DFT results

According to r2SCAN+U, Gd2NiPtO6 (space group P21/c) has a Curie Weiss temperature of -2.3 K.
According to r2SCAN+U, monoclinic CrIn2Na3O6 (space group C2/m, monoclinic) has a Curie Weiss temperature of -20 K.